{"formula": "tetragonal scandium arsenate", "sg": "I-4", "xc": "GGA-PBEsol", "remark": "doubtful", "average As-site bond length (4 nearest neighbors) [Å]": 1.696}
{"formula": "monoclinic Ga2Al2As3Sb", "sg": "Pm", "xc": "r²SCAN", "average As-site bond length (4 nearest neighbors) [Å]": 2.475}
{"formula": "GaAlAs2", "sg": "Cm", "xc": "GGA-PBE", "average As-site bond length (4 nearest neighbors) [Å]": 2.484}
{"formula": "monoclinic Ga7AlAs6Sb2", "sg": "Pm", "xc": "GGA-PBEsol", "average As-site bond length (4 nearest neighbors) [Å]": 2.475}
{"formula": "AlGa3As4", "sg": "Cm", "xc": "DFT-LDA", "average As-site bond length (4 nearest neighbors) [Å]": 2.434}
{"formula": "monoclinic ordered InAs0.25Sb0.75", "sg": "Cm", "xc": "GGA-PBEsol", "average As-site bond length (4 nearest neighbors) [Å]": 2.677}
{"formula": "monoclinic In3Ga2AlAs6", "sg": "Cm", "xc": "r²SCAN", "average As-site bond length (4 nearest neighbors) [Å]": 2.552}
{"formula": "monoclinic InGa5Al2As8", "sg": "Cm", "xc": "GGA-PBEsol", "average As-site bond length (4 nearest neighbors) [Å]": 2.478}
{"formula": "monoclinic ordered In0.5Ga0.5As", "sg": "Cm", "xc": "GGA-PBEsol", "average As-site bond length (4 nearest neighbors) [Å]": 2.546}
{"formula": "scheelite-type YAsO4", "sg": "I41/a", "xc": "GGA-PBEsol", "remark": "doubtful", "average As-site bond length (4 nearest neighbors) [Å]": 1.720}
{"formula": "GaAl5As6", "sg": "Cm", "xc": "GGA-PBEsol", "average As-site bond length (4 nearest neighbors) [Å]": 2.459}
{"formula": "monoclinic Y4As3F3", "sg": "P2/m", "xc": "GGA-PBE", "average As-site bond length (4 nearest neighbors) [Å]": 2.887}
{"formula": "monoclinic zinc pyroarsenate", "sg": "C2/m", "xc": "GGA-PBE", "average As-site bond length (4 nearest neighbors) [Å]": 1.724}
{"formula": "monoclinic InGa2AlAs4", "sg": "Pm", "xc": "GGA-PBEsol", "average As-site bond length (4 nearest neighbors) [Å]": 2.501}
{"formula": "monoclinic B3As3N8", "sg": "Pm", "xc": "GGA-PBE", "average As-site bond length (4 nearest neighbors) [Å]": 1.821}
{"formula": "monoclinic InGaAlAs3", "sg": "Cm", "xc": "GGA-PBE", "average As-site bond length (4 nearest neighbors) [Å]": 2.552}